Calculated properties

formula; symmetry; system; method; density of states within about 0.4 eV of the Fermi energy [states/eV per atom]
tetragonal Ti5SbP2; I4/mcm, #140; substitutional Cl impurity at the P site (Cl_{P}), with 25% chlorine; PBEsol; 0.582